aluminum nitride AlN, aluminum-site chromium (CrAl), charge +1, spin 1, about C3v symmetry, nucleus: Al with 4 N at 1.88 to 1.93 Å, 3.13 Å from the atom with the most spin, mean of 6 alike | PBEsol on HSE06 geometries | quadrupole coupling eQVzz/h of ²⁷Al: 3.99 MHz | net spin on the atom (in its Voronoi cell): 0.007 electrons
α-Al₂O₃, oxygen-site fluorine neighboring aluminum-site magnesium (FO–MgAl), charge -1, spin 1/2, about C1 symmetry, nucleus: Al with 5 O at 1.83 to 2.00 Å, 2.69 Å from the atom with the most spin | HSE06 hybrid DFT (remark: this charge is never the stable one) | quadrupole coupling eQVzz/h of ²⁷Al: -3.89 MHz | field-gradient asymmetry η: 0.17 | net spin on the atom (in its Voronoi cell): 0.095 electrons | net s spin on the atom (in its PAW sphere): 0.022 electrons | net p spin on the atom (in its PAW sphere): 0.021 electrons | net d spin on the atom (in its PAW sphere): 0.008 electrons